First-principles data

Substitutional Ni on the Co site in Co4NbTa in F-43m (substituted fraction x = 1/16) was studied in DFT (PBEsol), where its ΔE_sub equals -0.04 eV.
Within MACE-MPA-0 (machine-learned potential), substitutional Hf on the Ca site in calcium hexaboride (CaB6) in Pm-3m (substituted fraction x = 1/8) is found to have a ΔE_sub of 2.66 eV.
Within MACE-MPA-0 (machine-learned potential), substitutional N on the O site (site 1 of 6) in Zn5MgO6 in P3m1 (substituted fraction x = 1/24) is found to have a ΔE_sub of 5.34 eV.
Within DFT (PBE), substitutional Al on the Ge site in orthorhombic nickel germanide in Pnma (substituted fraction x = 1/16) is found to have a ΔE_sub of -0.41 eV.